{"compound": "tetragonal LaNi2GeSb", "space_group": "P4/nmm", "method": "PBEsol", "theoretical E_gap [eV]": 0.00}